Task: estimate the DFT-PBEsol result for the band of the antisymmetric Sn-C stretch of CH3 bonded to Sn (one mode per cell) at the reacting site after the step O-SnMe3* + H2O → O-SnMe2(OH)* + CH4 (earlier: SnMe4 binds at O-H and loses Me as CH4) on a-InGaZnO₄ surface at a coverage of 6.9 OH/nm² (A_cell = 1.2 nm²) (remark: such values missed their lab check in r2SCAN+rVV10; one small patch, and a learned potential made the glass; another conformer than in r2SCAN+rVV10; the product may have lower forms).
Answer: harmonic wavenumber 545 cm-1

Task: estimate the r2SCAN+rVV10 result for a Cl atom (in Cl2Hf; bonded to Hf, and to Zr of the surface) of the adsorbed product of the step O-H* + O-HfCl3* → (O)2HfCl2* + HCl (earlier: HfCl4 binds at O-H and loses Cl as HCl) on hydroxylated monoclinic ZrO2(-111), with 4.5 bridging OH per nm² (coverage 0.75 per nm²) (remark: the product may have lower forms).
Answer: bond length Cl-Hf 2.51 Å, bond length Cl-Zr (to the surface) 2.77 Å and height above the adsorbate-free surface's top heavy atom 1.2 Å

Q: What does r2SCAN ΔSCF on r2SCAN+rVV10 geometries give for an N atom (bonded to 2 H and C, and to Si of the surface) of intact adsorbed tBuNH2 on bare Pnma-NiSi(010) (shortest cell edge along b) (θ = 0.89 nm⁻²) (remark: not checked against measurements; the thin slab distorts; the surface is metastable, as it has a lower form)?
A: The core-level N 1s binding-energy shift (relative to N bonded to 2 H and C in gaseous tBuNH2, after adding the adsorbate-free surface's work function) is 0.80 eV, the initial-state part of the N 1s shift (relative to N bonded to 2 H and C in gaseous tBuNH2, after adding the adsorbate-free surface's work function) is 3.79 eV and the final-state (screening) part of the N 1s shift (relative to N bonded to 2 H and C in gaseous tBuNH2, after adding the adsorbate-free surface's work function) is -2.99 eV.

Task: estimate the DFT-HSE06 result for Ti on Al's site next to Y on Al's site in wurtzite AlN (space group P63mc) (charge 0, spin 1/2, about Cs symmetry, nucleus: Al with 4 N at 1.84 to 1.91 Å, 3.22 Å from the atom with the most spin, mean of 2 alike) (remark: the isotropic part lacks core polarization).
Answer: isotropic ²⁷Al hyperfine coupling a 1.85 MHz and axial ²⁷Al hyperfine coupling b (A∥ = a + 2b) 0.64 MHz

Task: estimate the optB86b-vdW on r2SCAN geometries result for Al migration by the vacancy mechanism in Au (space group Fm-3m) (on Au's site, paired with a vacancy of Au) (remark: not checked against measurements).
Answer: migration barrier (in all three dimensions) 0.34 eV, top of the highest hop in which the guest moves (above the lowest guest-vacancy pair) 0.36 eV and solute-vacancy binding energy (positive if they attract) 0.04 eV

Q: What does DFT-PBEsol give for the band of the torsion of OH bonded to Si (one mode per cell) at the reacting site after the step O-H* + O-Hf(OH)3* → (O)2Hf(OH)2* + H2O (earlier: HfCl4 binds at O-H and loses Cl as HCl, then H2O replaces the grafted group's Cl with OH, releasing HCl (three times)) on a-SiO₂ surface at a coverage of 4.1 OH/nm² (A_cell = 1.5 nm²) (remark: such values missed their lab check in r2SCAN+rVV10; one small patch, and a learned potential made the glass; the product may have lower forms)?
A: The harmonic wavenumber is 867 cm-1.

Q: What does DFT-r2SCAN give for rhenium at the molybdenum position adjacent to carbon at the sulfur position in 2H-MoS₂ (2H phase, experimental lattice parameters, 0 charge state, Cs symmetry)?
A: The bond length C-Re (at the defect) is 2.025 Å and the net spin moment is 1 μB.

Task: estimate the HSE06 at r2SCAN's lattice result for the nitrogen–vacancy centre in cubic diamond (C) (q = +1, C3v).
Answer: mean distance from N to 3 C neighbours (for the defect's N) 1.477 Å

Task: estimate the r2SCAN+rVV10 result for the band of the C-H stretch of CH2 bonded to C and Ru (the higher in wavenumber of 2 such; one mode per cell) at the reacting site after the step Pt(MeCp)Me3 → C9H15Pt* + H* (Pt(MeCp)Me3 dissociates at a C-H bond of the ring's methyl) on Ru(0001) with 0.25 ML of O in hcp hollows, (2×2) (A_cell = 1.0 nm²) (remark: the product may have lower forms).
Answer: mean length of the stretching bonds 1.093 Å and Cartesian force constant between the bond's two atoms (along the bond) 30.1 eV/Å²

Task: estimate the r2SCAN+rVV10//rev-vdW-DF2 result for the bond-breaking step Mo(CH₂CHCHCH₂)₃* → Mo(CH₂CHCHCH₂)₂(CH₂CHCHCH)* + H* on oxygen-precovered molybdenum (110), 11.4 O nm⁻² (lateral cell area: 1.75 nm²) (remark: the same calculation in rev-vdW-DF2 missed its lab check on clean surfaces' barriers; the layer has a lower arrangement that the search missed; a lower path may have been missed).
Answer: activation barrier from the adsorbed reactant 0.71 eV

Task: estimate the DFT-HSE06 result for zinc at the zirconium position in HfZrO₄ (space group P2₁) (ordered alloy) (remark: the host's gap may be too narrow).
Answer: transition level above valence band (0/-2) 1.40 eV and transition level below conduction band (0/-2) 4.33 eV

Q: What does r2SCAN+rVV10//rev-vdW-DF2 give for the reaction CHNH* → CH* + NH* on Si-terminated HfSi(210) (axes b < c < a) (remark: the same calculation in rev-vdW-DF2 missed its lab check)?
A: The activation barrier from the adsorbed reactant is 1.05 eV.

Q: What does r2SCAN on r2SCAN+rVV10 geometries give for a Cl atom (bonded to Mo, and to Si of the surface; one of 2 alike) of intact adsorbed MoCl5 on pristine CoSi₂(111) terminated by a complete Si–Co–Si triple layer (θ = 0.91 nm⁻²) (remark: at best metastable, as a reacted form is lower)?
A: The Bader charge of Cl (ground state) is -0.65 e, the Bader charge of Cl (with the core hole, counting its charge) is -0.07 e, the adsorbate's gain of Bader electrons with the core hole (which overstates the charge transfer) is 0.57 and the range of the initial-state Cl 2p3/2 shifts over the like atoms (highest less lowest) is 0.09 eV.

Q: What does RPBE on r2SCAN geometries give for a rhenium interstitial defect in Nb₄N₃ (space group I4/mmm) (remark: not checked against measurements)?
A: The solution energy (against bulk Re) is 6.99 eV.

Task: estimate the LAK on r2SCAN geometries result for InAlP₂ in the P-4m2 structure with 6.25% substitution of Al by Cd (6.8×10²⁰ cm⁻³) (ordered alloy, periodic dopants in charge state q = 0, undoped lattice parameters from r2SCAN, w/o SOC) (remark: not checked against measurements).
Answer: Fermi level below the valence band edge (undoped host with as many holes in jellium) 0.199 eV

Q: What does optB86b-vdW on r2SCAN geometries give for tin hopping between interstitial positions in TaN (space group P6̄m2) (remark: not checked against measurements)?
A: The energy of the true interstitial above the lowest form, where it takes a host atom's site is 1.92 eV.

Q: What does ωB97M-V/SMD//B3LYP-D4 give for the saddle point for breaking the Sc-N bond of the Sc(OH)F(H₂O)-NHSc(OH)₂(H₂O) cluster (ScN model) by the OH⁻ anion in water (3 further explicit waters, etchant at 1 mol/L, hydrolysis; at this point: Sc-N breaks and H transfer)?
A: The Sc-N Wiberg bond order (bond to the leaving group) is 0.15, the intrinsic atomic orbital charge on the central Sc is 1.34 e and the intrinsic atomic orbital charge on the leaving N is -1.01 e.

Task: estimate the PBEsol on rescaled r2SCAN geometries result for a freestanding 1.08-nm-thick (001)-oriented thin film of Al₃Zr (space group I4/mmm) (D0₂₃, 7 layers, double-sided Al termination with the cleavage plane 2.14 Å above the next Al/Zr layer, 300 K, conduction along [010]) (remark: not checked against measurements).
Answer: ballistic conductance per width (Fermi level shifted by -0.2 eV) 8.21 G₀/nm, ballistic conductance per width (Fermi level shifted by -0.1 eV) 8.53 G₀/nm, ballistic conductance per width (Fermi level shifted by +0.1 eV) 7.12 G₀/nm and ballistic conductance per width (Fermi level shifted by +0.2 eV) 7.27 G₀/nm

Task: estimate the binary-encounter-Bethe (BEB) theory on G0W0 levels//ωB97X-D3(BJ) result for gaseous Ta(NEtMe)2 (name: bis(ethylmethylamido)tantalum) (remark: not checked against measurements).
Answer: total electron-impact ionization cross section at 8 eV 1.75 Å², total electron-impact ionization cross section at 10 eV 3.54 Å², total electron-impact ionization cross section at 12 eV 5.33 Å², total electron-impact ionization cross section at 15 eV 8.62 Å², total electron-impact ionization cross section at 20 eV 15.1 Å² and total electron-impact ionization cross section at 30 eV 23.8 Å²

Q: What does DFT-HSE06 give for I on P's site in GaAl3P4 (space group P-43m) (an ordered alloy, with the pure elements as reservoirs) (remark: not checked against measurements)?
A: The formation energy with Fermi level in mid gap is 1.98 eV, the most stable charge with Fermi level in mid gap is 2 e, the formation energy with Fermi level at valence band top (charge +2) is -0.32 eV and the formation energy with Fermi level at valence band top (charge 0) is 3.32 eV.

Task: estimate the r2SCAN on HSE06 geometries result for a lithium interstitial defect adjacent to lanthanum at the hafnium position in m-HfO₂ (charge +1, spin 1/2, about C1 symmetry, nucleus: O with 1 O at 2.13 Å and 4 Hf at 2.18 to 2.73 Å, with the most spin) (remark: in a test radical the isotropic part was over 25% off the all-electron value).
Answer: isotropic ¹⁷O hyperfine coupling a -98.8 MHz and axial ¹⁷O hyperfine coupling b (A∥ = a + 2b) -89.3 MHz

Q: What does HSE06 on r2SCAN geometries give for the 18 In atoms in amorphous ternary oxide containing indium and zinc in a mole ratio of 1 to 3 (quenched sample no. 5, free of defects) (remark: such values missed their lab check, which had only other elements; a learned potential made the glass)?
A: The mean size of the quadrupole coupling C_Q of ¹¹⁵In (over all) is 210 MHz, the mean size of the quadrupole coupling C_Q of ¹¹⁵In (over the 7 bonded to 5 O) is 213 MHz and the mean size of the quadrupole coupling C_Q of ¹¹⁵In (over the 9 bonded to 6 O) is 197 MHz.

Task: estimate the rev-vdW-DF2 result for an ordered monolayer of the amine C8H19N (R-NH2 → RNH2*, R = octyl) on bare Ir(111) substrate (molecular coverage 4.49 nm⁻², 2 per periodic cell) (remark: not checked against measurements).
Answer: work function of the uncoated surface 5.79 eV

Task: estimate the DFT-r2SCAN result for an O vacancy complexed with added fluorine near the interface of a Si₄O₅N₂ film with its Si(001) substrate (at a depth of 4.7 Å in amorphous Si₄O₅N₂ from interface 1) (remark: one site in one model; its depth differs with its charge; not checked against measurements).
Answer: passivation reaction energy (negative if exothermic) exchanging atoms with F2 molecules (Fermi level at mid-gap of Si) -5.10 eV and passivation reaction energy (negative if exothermic) from HF, releasing 1/2 H2 (Fermi level at mid-gap of Si) -2.28 eV